Computed values

* AuCuGa4 (P4/mmm): SOGGA E_form -0.17 eV/atom
* Sr2TiAlO6 (Fm-3m): GGA-PBEsol E_form -2.99 eV/atom
* rhombohedral Rb3Ag3Sb2 (R-3m): OFR2 E_form -0.36 eV/atom
* tetragonal InGa2Zn (P4/mmm): HSE (remark: doubtful: it relaxed to a cell whose proportions differ from the given one's by over 8%) E_form 0.13 eV/atom
* Na2CdSiSe4 (I-4): r2SCAN+D3(BJ) E_form -0.92 eV/atom
* rhombohedral BeHg2Zn2Te5 (R3m): r2SCAN+D3(BJ) E_form -0.32 eV/atom
* cubic Ti6PtSn (Pm-3): MS-B86bl E_form -0.51 eV/atom
* BaCa (P63/mmc): HSE (remark: doubtful: it includes the strain energy of another functional's geometry) E_form 0.06 eV/atom
* monoclinic HfZrTi2N2 (Pm): PET-MAD-S 1.6 (machine-learned potential) E_form -1.40 eV/atom
* monoclinic BiTeSe (C2/m): PET-OMAD-S (machine-learned potential) E_form -0.23 eV/atom
* NbWCuAl3 (R3m): r²SCAN E_form -0.31 eV/atom
* orthorhombic PbSn3Se3S (Amm2): LAK (remark: doubtful: it relaxed to a cell whose proportions differ from the given one's by over 8%) E_form -0.46 eV/atom
* cubic ScIrRhGa (F-43m): GGA-PBEsol E_form -0.89 eV/atom
* trigonal CrMoSi4C6 (P3m1): TM E_form 0.05 eV/atom
* tetragonal Mg6LaHf (P4/mmm): TPSS E_form 0.06 eV/atom
* tetragonal Y2PdAg (P4/mmm): LDA E_form -0.61 eV/atom
* trigonal ordered In0.75Ga0.25P (P3m1): PBEsol+D3(BJ) E_form -0.16 eV/atom
* rhombohedral Au2Ag2SnSb (R3m): GGA-PBEsol E_form -0.01 eV/atom
* LuAgO (P4/nmm): r²SCAN E_form -2.16 eV/atom
* orthorhombic PbHg4Se5 (Imm2): MACE-MPA-0 (machine-learned potential) E_form -0.24 eV/atom
* rhombohedral BaZnInSn (R3m): r²SCAN E_form -0.38 eV/atom
* hexagonal CaHOBr (P63mc): SevenNet-l3i5 (machine-learned potential) E_form -2.02 eV/atom
* tetragonal Li2MgCdP2 (P-4m2): PET-MAD-S 1.6+D3(BJ) (machine-learned potential) E_form -0.76 eV/atom
* MgSrAu2Zn2 (P-3m1): HSE (remark: doubtful: it includes the strain energy of another functional's geometry) E_form -0.51 eV/atom